{"compound": "BiSnMg2", "space_group": "P1, No. 1", "method": "r2SCAN+rVV10", "small-sphere absorption in water over the 400–700 nm range [μm²/μm³]": 8.8, "small-sphere absorption in water over the 700–1350 nm range [μm²/μm³]": 2.2}
{"compound": "ZnNi4Ca2P3", "space_group": "P-4m2, No. 115", "method": "r²SCAN", "small-sphere absorption in water over the 400–700 nm range [μm²/μm³]": 27, "small-sphere absorption in water over the 700–1350 nm range [μm²/μm³]": 7.3}
{"compound": "CuNi2Hf2", "space_group": "P4/mbm, No. 127", "method": "r²SCAN", "small-sphere absorption in water over the 400–700 nm range [μm²/μm³]": 15, "small-sphere absorption in water over the 700–1350 nm range [μm²/μm³]": 6.0}
{"compound": "ZnCu3Zr", "space_group": "P21/m, No. 11", "method": "r²SCAN", "small-sphere absorption in water over the 400–700 nm range [μm²/μm³]": 19, "small-sphere absorption in water over the 700–1350 nm range [μm²/μm³]": 4.4}
{"compound": "AlZrPt2", "space_group": "Pnma, No. 62", "method": "r²SCAN", "small-sphere absorption in water over the 400–700 nm range [μm²/μm³]": 12, "small-sphere absorption in water over the 700–1350 nm range [μm²/μm³]": 4.4}
{"compound": "AuHo", "space_group": "Cmcm, No. 63", "method": "r²SCAN", "small-sphere absorption in water over the 400–700 nm range [μm²/μm³]": 31, "small-sphere absorption in water over the 700–1350 nm range [μm²/μm³]": 4.8}
{"compound": "Sr2BiAs2", "space_group": "P4/mbm", "method": "r2SCAN+rVV10", "small-sphere absorption in water over the 400–700 nm range [μm²/μm³]": 18, "small-sphere absorption in water over the 700–1350 nm range [μm²/μm³]": 11}
{"compound": "AlGaCa2", "space_group": "Cmcm, No. 63", "method": "r²SCAN", "small-sphere absorption in water over the 400–700 nm range [μm²/μm³]": 22, "small-sphere absorption in water over the 700–1350 nm range [μm²/μm³]": 5.0}
{"compound": "RhZn6", "space_group": "Cmmm", "method": "r²SCAN", "small-sphere absorption in water over the 400–700 nm range [μm²/μm³]": 15, "small-sphere absorption in water over the 700–1350 nm range [μm²/μm³]": 5.8}
{"compound": "Ni3CuSi6", "space_group": "R-3m", "method": "r²SCAN", "small-sphere absorption in water over the 400–700 nm range [μm²/μm³]": 13, "small-sphere absorption in water over the 700–1350 nm range [μm²/μm³]": 6.2}
{"compound": "La5ZnSe4", "space_group": "I4/m", "method": "r2SCAN+rVV10", "small-sphere absorption in water over the 400–700 nm range [μm²/μm³]": 27, "small-sphere absorption in water over the 700–1350 nm range [μm²/μm³]": 11}
{"compound": "MgZr2Nb", "space_group": "P4/mmm", "method": "r²SCAN", "small-sphere absorption in water over the 400–700 nm range [μm²/μm³]": 14, "small-sphere absorption in water over the 700–1350 nm range [μm²/μm³]": 6.0}
{"compound": "ZnAu2AgBa", "space_group": "I-4m2, No. 119", "method": "r²SCAN", "small-sphere absorption in water over the 400–700 nm range [μm²/μm³]": 30, "small-sphere absorption in water over the 700–1350 nm range [μm²/μm³]": 5.3}
{"compound": "Zn8Ag3Mg", "space_group": "P3m1, No. 156", "method": "r²SCAN", "small-sphere absorption in water over the 400–700 nm range [μm²/μm³]": 8.9, "small-sphere absorption in water over the 700–1350 nm range [μm²/μm³]": 3.2}
{"compound": "GaYLaSi", "space_group": "Amm2, No. 38", "method": "r²SCAN", "small-sphere absorption in water over the 400–700 nm range [μm²/μm³]": 13, "small-sphere absorption in water over the 700–1350 nm range [μm²/μm³]": 5.5}
{"compound": "RhRuMgPu", "space_group": "F-43m, No. 216", "method": "r²SCAN", "small-sphere absorption in water over the 400–700 nm range [μm²/μm³]": 13, "small-sphere absorption in water over the 700–1350 nm range [μm²/μm³]": 4.3}
{"compound": "AgLaSrSi3", "space_group": "Fmmm, No. 69", "method": "r²SCAN", "small-sphere absorption in water over the 400–700 nm range [μm²/μm³]": 12, "small-sphere absorption in water over the 700–1350 nm range [μm²/μm³]": 7.0}
{"compound": "La3S4", "space_group": "I-43d, No. 220", "method": "r²SCAN", "small-sphere absorption in water over the 400–700 nm range [μm²/μm³]": 4.3, "small-sphere absorption in water over the 700–1350 nm range [μm²/μm³]": 11}
{"compound": "AuCoLa2", "space_group": "R-3m, No. 166", "method": "r²SCAN", "small-sphere absorption in water over the 400–700 nm range [μm²/μm³]": 18, "small-sphere absorption in water over the 700–1350 nm range [μm²/μm³]": 4.0}
{"compound": "PdSr2As2", "space_group": "C2/m, No. 12", "method": "r2SCAN+rVV10", "small-sphere absorption in water over the 400–700 nm range [μm²/μm³]": 14, "small-sphere absorption in water over the 700–1350 nm range [μm²/μm³]": 8.6}
{"compound": "Rh2In2O7", "space_group": "Fd-3m, No. 227", "method": "r²SCAN", "small-sphere absorption in water over the 400–700 nm range [μm²/μm³]": 2.9, "small-sphere absorption in water over the 700–1350 nm range [μm²/μm³]": 5.8}
{"compound": "SnRh6Mg5", "space_group": "Cmmm, No. 65", "method": "r²SCAN", "small-sphere absorption in water over the 400–700 nm range [μm²/μm³]": 22, "small-sphere absorption in water over the 700–1350 nm range [μm²/μm³]": 7.1}
{"compound": "GaZn3Au8Ca2", "space_group": "C222, No. 21", "method": "r²SCAN", "small-sphere absorption in water over the 400–700 nm range [μm²/μm³]": 20, "small-sphere absorption in water over the 700–1350 nm range [μm²/μm³]": 4.0}
{"compound": "AlBa2Ge3", "space_group": "Fmmm, No. 69", "method": "r²SCAN", "small-sphere absorption in water over the 400–700 nm range [μm²/μm³]": 16, "small-sphere absorption in water over the 700–1350 nm range [μm²/μm³]": 11}